When a surface Hf atom (bonded to 6 O, and to Cl of the adsorbate; 1.5 Å below the adsorbate-free surface's top heavy atom; one of 2 alike) beside reacted WCl6 (split into Cl5W (on Hf and O) and Cl (on Hf)) on OH-terminated m-HfO2(-111) (terminal OH: 2.3 nm⁻², bridging OH: 2.3 nm⁻²) (coverage 0.76 per nm²) is calculated with HSE06 ΔSCF on r²SCAN+rVV10 geometries (remark: its lab check passed, but had no case like this; its calibration, in a metal, may not carry over; other products may be lower; less sure for a transition metal in a compound), the Hf 4f7/2 BE (vs. E_vac of the adsorbate-free surface, one-point calibration to experiment) is 21.38 eV.